According to r2SCAN+rVV10, a surface O atom (bonded to Hf, and to Mo of the adsorbate; 0.7 Å above the adsorbate-free surface's top heavy atom) beside the adsorbed product of the step O-MoF5* + H2O → O-MoF4(OH)* + HF (earlier: MoF6 binds at O-H and loses F as HF) on hydroxylated monoclinic HfO2(-111) surface (2.3 terminal OH/nm², 2.3 bridging OH/nm²) (adsorbed at a surface density of 0.76 × 10¹⁴ per cm²) (remark: the product may have lower forms) has a r(O-Hf) of 2.29 Å and an O(surface)-Mo(adsorbate) bond distance of 1.72 Å.
At the r2SCAN+rVV10 level, an O atom (in C6H18HfMgN3O; bonded to Hf and Mg; accepting an H bond from O) of the adsorbed product of the step Mg-O-H* + Hf(NMe2)4 → Mg-O-Hf(NMe2)3* + HNMe2 (earlier: MgCp2 binds at O-H and loses Cp as CpH, then H2O replaces the grafted group's Cp with OH, releasing CpH) on α-cristobalite SiO2(101) surface with 4.9 single silanol groups per nm² (adsorbed at a surface density of 0.61 × 10¹⁴ per cm²) (remark: the product may have lower forms) shows a r(O-Hf) of 1.89 Å, a r(O-Mg) of 1.95 Å, a H···A contact length of the accepted hydrogen bond (D = O) of 1.55 Å and a height above the topmost non-hydrogen atom of the adsorbate-free surface of 1.4 Å.